DFT (LDA) predicts that an atomically thin sheet of P-aurous bromide (3-layer slab) has a theoretical bandgap energy of 1.49 eV.